Computed values

r²SCAN predicts that selenium replacing sulfur (5-fold site) in Y$_{2}$OS$_{2}$ (P2$_{1}$/c, No. 14) (1 of 16 replaced) has a unit cell dimension a of 8.317 angstrom, a b of 6.901 angstrom, a lattice parameter c of 6.874 angstrom, an avg. dopant–NN distance (5 neighbors) of 2.880 angstrom and a relative change in mean atomic volume of 0.722 %.
WC predicts that a neutral hafnium vacancy defect (next to 6 N) in HfNbCN (P3m1, No. 156) (32-site supercell) has an electronic density of states near the Fermi level (within about 0.4 eV) of 0.323 states/eV per atom.
LDA predicts that Ag substituting for Zn (next to 3 In and 6 Sc) in ScZnIn (P31m) (1 in 9) has an electronic density of states near the Fermi level (within about 0.4 eV) of 0.654 states/eV per atom.
HSE06 gives the (110) surface plane of strontium tin oxide (SrSnO$_{3}$) (Cmcm, No. 63) (6.1 Å slab) an avg. NN distance r$_{NN}$ of 2.074 angstrom, a slab thickness between the outermost nuclei of 5.194 angstrom and a shortest interatomic distance of 1.939 angstrom.
SCAN+rVV10 gives a neutral niobium vacancy defect in a sheet of NbSe$_{2}$I$_{2}$ (30-site supercell) (remark: doubtful) an E$_{vac}$ − E$_{F}$ of 5.42 eV.
r2SCAN+D3(BJ) predicts that ZrBr$_{2}$I$_{2}$ (C2/c, No. 15) (remark: doubtful) has an electron effective mass of 2.36 m₀.
PBEsol gives a neutral copper vacancy defect (site 3 of 5) in AgCu$_{9}$ (Pmmm, No. 47) (Cu-rich environment, 40 atoms per supercell) an E$_{form}$ of 0.90 eV.
r²SCAN predicts that arsenic replacing rhodium in WRh$_{3}$ (P6$_{3}$/mmc, No. 194) (1 of 18 replaced) has a unit cell dimension a of 5.476 angstrom, a lattice parameter c of 4.376 angstrom, an avg. dopant–NN distance (12 neighbors) of 2.737 angstrom and a relative change in mean atomic volume of 0.632 %.
PBEsol gives La$_{3}$Zn$_{2}$Ga (Cmmm, No. 65) an electronic density of states near the Fermi level (within about 0.4 eV) of 0.911 states/eV per atom.
MACE-MPA-0+D3(BJ) (machine-learned potential) gives Mg$_{3}$Zn$_{3}$Se$_{5}$O (R32, No. 155) a formation energy from the elements of -0.96 eV per atom.
MS1 gives a neutral vanadium-on-hafnium antisite in HfVS$_{4}$ (P$\bar{3}$m1, No. 164) (pure-element reservoirs, 36-atom supercell) (remark: doubtful: it includes the strain energy of another functional's geometry) an E$_{form}$ of 2.22 eV.
HSE06 gives the (11-20) facet of In₂Zn₂YLa (P-3m1) (d_slab = 7.0 Å) an E$_{vac}$ − E$_{F}$ of 3.83 eV.
r²SCAN predicts that tin(IV) oxide (SnO$_{2}$) (Pnma, No. 62) has a crystallographic density D$_{x}$ of 7.144 g/cm³, an avg. NN distance r$_{NN}$ of 2.098 angstrom, a unit cell dimension a of 7.808 angstrom, a b of 3.339 angstrom, a lattice parameter c of 5.376 angstrom and an average distance from Sn to its 7 nearest neighbors of 2.146 angstrom. Measurements on SnO2 (phase not stated) find a density of 6.95 g/cm³ (tetragonal).
HSEsol predicts that a neutral molybdenum vacancy defect (site 2 of 2) in Ti$_{4}$Mo$_{3}$Al$_{9}$ (P4/mmm, No. 123) (32-site supercell) has an electronic density of states near the Fermi level (within about 0.4 eV) of 0.463 states/eV per atom.
LDA predicts that the (11-20) surface of Ba2Zn2O2SeTe (P3m1) (10.5 Å film) has an E$_{vac}$ − E$_{CBM}$ of 2.64 eV.
r²SCAN gives the (010) surface plane of Au$_{2}$Ag$_{6}$Sb (Immm, No. 71) (8.7 Å slab) a γ$_{surf}$ of 0.89 J m-2.
HSE06 predicts that the (11$\bar{2}$0) surface plane of MnPbTeO$_{6}$ (P312, No. 149) (10.2 Å slab) (remark: not the ground state) has an avg. NN distance r$_{NN}$ of 1.907 angstrom, a slab thickness between the outermost nuclei of 9.836 angstrom and a shortest interatomic distance of 1.696 angstrom.
r²SCAN gives a freestanding sheet of ScGeTe$_{3}$ a unit cell dimension a of 3.964 angstrom, a b of 7.323 angstrom and an out-of-plane distance between the outermost atoms of 7.013 angstrom.
r²SCAN gives indium replacing cadmium (next to 1 S and 3 Te) in CdZn$_{3}$S$_{3}$Te (P3m1, No. 156) (1 of 6 replaced) a unit cell dimension a of 3.970 angstrom, a lattice parameter c of 26.98 angstrom, an avg. dopant–NN distance (4 neighbors) of 2.755 angstrom and a relative change in mean atomic volume of 0.392 %.
r²SCAN predicts that indium replacing silicon in KLaSiSe$_{4}$ (P2$_{1}$, No. 4) (1 of 4 replaced) has a computed max. energy gap near E$_{F}$ of 2.220 eV and a computed gap between the highest occupied and lowest unoccupied levels of 0.000 eV.
PBEsol gives strontium replacing calcium (8-fold site) in Ca$_{4}$MgAg$_{5}$ (P4/mmm, No. 123) (1 of 16 replaced) a ΔE$_{sub}$ of 0.22 eV.
HSEsol predicts that the (100) surface plane of AgAl (C2/m, No. 12) (8.2 Å slab) (remark: doubtful) has an electronic density of states near the Fermi level (within about 0.2 eV) of 0.264 states/eV per atom.
r²SCAN predicts that nitrogen replacing sulfur in Cu$_{2}$GeSSe$_{2}$ (Cm, No. 8) (1 of 6 replaced) has a ΔE$_{sub}$ of 1.41 eV.
LDA predicts that a sheet of Si2Se has a computed gap between the highest occupied and lowest unoccupied levels of 0.024 eV.
r²SCAN gives Cd$_{2}$Zn$_{4}$S$_{3}$Se$_{3}$ (P3m1, No. 156) a unit cell dimension a of 3.992 angstrom and a lattice parameter c of 19.98 angstrom.
HSE06 gives the (110) surface plane of Ti$_{2}$Fe (I4/mmm, No. 139) (6.3 Å slab) an electronic density of states near the Fermi level (within about 0.2 eV) of 0.571 states/eV per atom.
r²SCAN gives Zn substituting for In (12-fold site) in YAgIn5 (P4/mmm) (1 in 20) a ΔE$_{sub}$ of 0.23 eV.
HSE06 gives a neutral fluorine vacancy defect in LiF$_{2}$H (P6$_{3}$/mmc, No. 194) (32-site supercell) a mean outward displacement of first-shell atoms from the defect site of -0.567 angstrom and a max. displacement of host atoms of 0.567 angstrom.
r²SCAN predicts that titanium replacing vanadium (site 2 of 2) in Sc$_{3}$VO$_{6}$ (R$\bar{3}$, No. 148) (1 of 4 replaced) has a total spin moment m$_{s}$ of the cell of 7 Bohr magnetons and a largest on-site spin moment of 2.136 Bohr magnetons.
LDA predicts that tin replacing antimony in CdSbP (C2, No. 5) (1 of 8 replaced) (remark: doubtful: it includes the strain energy of another functional's geometry) has a ΔE$_{sub}$ of 0.61 eV.
HSE06@PBE predicts that the (001) surface plane of monoclinic zirconium(IV) oxide (P2$_{1}$/c, No. 14) (7.8 Å slab) has an E$_{vac}$ − E$_{CBM}$ of 2.57 eV. As measured, ZrO2 (phase not stated) has an electron affinity of 2.5 eV.
r²SCAN gives Zr$_{4}$VMo$_{5}$Ir$_{2}$ (Amm2, No. 38) a crystallographic density D$_{x}$ of 10.09 g/cm³, an avg. NN distance r$_{NN}$ of 2.712 angstrom, a unit cell dimension a of 8.987 angstrom, a b of 5.217 angstrom, a lattice parameter c of 8.987 angstrom and an average distance from V to its 6 nearest neighbors of 2.618 angstrom.